First-principles data

rutile tin dioxide, V_O-Zn_Sn, charge +1, spin 1/2, about Cs symmetry, nucleus: Sn with 6 O at 2.01 to 2.08 Å, 4.72 Å from the atom with the most spin; HSE06 (remark: the isotropic part lacks core polarization); a_iso(¹¹⁹Sn): 12.8 MHz; A_dip(¹¹⁹Sn) (A∥ = A_iso + 2A_dip): 0.31 MHz
Cp adsorbed on Al-terminated Ni2Al3(10-11); rev-vdW-DF2 (remark: this method missed its lab check); formation energy (reference species: CH₄(g), H₂(g)): 4.31 eV
amorphous In-Ga-O with In:Ga = 1:2, O atom (bonded to 3 In and 1 Ga at 1.89 to 2.36 Å), defect-free, quenched sample 4; r2SCAN (remark: such values missed their lab check; a learned potential made the glass; the sign means little, as η is near 1); oxygen-17 quadrupolar coupling C_Q: -2.94 MHz; asymmetry parameter of the nuclear quadrupole interaction: 0.99
low quartz (silica), S_O-Mg_Si, in its lowest form at each charge; r2SCAN (remark: not checked against measurements); relaxation volume of the defect with charge -2, electron chemical potential at the VBM: 36.2 Å^3; relaxation volume in charge state -2 with the Fermi level at the conduction band minimum: 6.3 Å^3; biaxial strain coefficient of the formation energy ((001) plane, tensile strain positive) in charge state -2, Fermi energy at the valence-band maximum: -175 meV/%; strain derivative of the defect formation energy for uniaxial stress along [100] (tensile strain positive), charge state -2, E_F at the VBM, minimum over defect orientations: -118 meV/%; max. dE_f/dε over orientations (uniaxial stress ∥ [100], tensile ε > 0, q = -2, E_F = E_VBM): -15 meV/%
ClF3 adsorbed on bare Al(111), coverage 0.91 per nm², reacted: split into Cl (on Al) and 3 × F (on Al), 3 Cl-F bonds opened; r2SCAN+rVV10; nonlocal correlation contribution to the adsorption energy (dispersion): -0.16 eV
zinc-blende InSb in F-43m, Pd on In's site; r2SCAN+rVV10 (remark: this charge state isn't settled); minimum Pd–Sb interatomic distance in charge state -2: 2.58 Å; off-centre displacement of the Pd atom at charge -2: 0.05 Å
hexagonal gallium nitride, Fe_Ga-Ca_Ga, charge -1, spin 5/2, about Cs symmetry, nucleus: Ga with 4 N at 1.90 to 1.96 Å, 3.21 Å from the atom with the most spin, mean of 2 alike; DD-PBE0 on HSE06 geometries (remark: the isotropic part lacks core polarization); isotropic hyperfine parameter a(⁶⁹Ga): 9.91 MHz; ⁶⁹Ga anisotropic hyperfine parameter b (A∥ = a + 2b): 1.57 MHz
diamond cubic Si in Fd-3m, Bi on Si's site next to interstitial Si, in its lowest form at each charge; DD-r2SCAN; (+1/0) level relative to the valence band maximum: 0.59 eV; shift per unit pressure of the (+1/0) defect level measured from the valence band edge, E_T − E_V: 8 meV/GPa; pressure coefficient of E_C − ε(+1/0): -25 meV/GPa
sapphire (alumina), Mg_Al-Ge_Al, charge +1, spin 1/2, about C1 symmetry, nucleus: Mg with 6 O at 1.93 to 2.11 Å, part of the defect, 2.01 Å from the atom with the most spin; HSE06 (remark: HSE06, which gave the structure, may spread the hole too far; the sign means little, as η is near 1); magnesium-25 quadrupole coupling constant eQV_zz/h: -6.68 MHz; nuclear quadrupole coupling asymmetry η: 0.97
amorphous In-Ga-Zn-O (In:Ga:Zn = 10:1:1), O atom (of a hydroxyl; neighbours Ga at 1.86 Å (which has 5 O), In at 2.24 Å (6 O); H at 0.996 Å; 1.0 Å from the defect) at interstitial H (charge +1; as a hydroxyl; nearest metals Ga at 2.4 Å, In at 2.6 Å, In at 2.8 Å, In at 2.9 Å and Zn at 3.2 Å); r2SCAN (remark: such values missed their lab check; a learned potential made the glass; includes a lasting rearrangement of the glass); oxygen-17 quadrupolar coupling C_Q: -4.89 MHz; asymmetry parameter of the nuclear quadrupole interaction: 0.87
gaseous Ta(OMe)5, name: pentamethoxotantalum; binary-encounter-Bethe (BEB) theory on G0W0 levels//ωB97X-D3(BJ) (remark: not checked against measurements); total electron ionization cross section at 10 eV: 0.00214 Å²; total electron ionization cross section at 12 eV: 1.06 Å²; total electron ionization cross section at 15 eV: 3.58 Å²; total electron ionization cross section at 20 eV: 9.79 Å²; total electron ionization cross section at 30 eV: 19.0 Å²; total electron ionization cross section at 50 eV: 27.1 Å²
O vacancy with 2 N in place of 2 O beside it near the interface of monoclinic HfO2(001) on amorphous SiO2, 0.7 Å into the monoclinic HfO2 from interface 1; TASK (remark: one site in one model; a metastable level in HSE06; the same calculation in HSE06 missed its lab check); thermodynamic transition level ε(+1/0) referenced to the valence band maximum of monoclinic HfO₂: 1.42 eV